Computed values

compound, space group, case, method, remark, result
Ti3VC2P2, P3m1, -, MGGAC, -, density of states N(E) averaged over approximately EF ± 0.2 eV 0.431 states/eV per atom
CaLaPdCu, F-43m, "substitutional Lu impurity at the La site (Lu_{La}), 1/8 substitution", HISS, -, density of states N(E) averaged over approximately EF ± 0.4 eV 0.538 states/eV per atom
URuSn, P31m, -, r2SCAN, -, density of states N(E) averaged over approximately EF ± 0.4 eV 0.996 states/eV per atom; degree of spin polarisation around EF 45.46 %; max. atomic spin moment ms 1.919 μB
WMo2Cr, F-43m, -, MACE-MPA-0 (machine-learned potential), -, bulk modulus K 327 GPa
(0001) Ti2Mo5 surface, R-3m, 6.4 Å thick film, rMS-RPBEl, doubtful: it includes the strain energy of another functional's geometry, surface energy 3.49 J m-2
Ca3Mn2O7, Cmc21, -, PBEsol+DMFT, not the ground state, largest lasting magnetic moment of any d shell in the paramagnetic regime 2.909 μB; largest instantaneous d-shell magnetic moment 3.118 μB
MoCr4Pt, F-43m, "substitutional Mn impurity at the Cr site (Mn_{Cr}), 1/16 substitution", optB88-vdW, -, ΔE_sub -0.26 eV
Ta3Sn, Pm-3n, "In substituting for Ta, 1 in 24", r2SCAN, -, lattice parameter a 5.306 Å; average distance from the dopant site to its 14 nearest neighbors 3.140 Å; relative change in volume per atom 0.733 %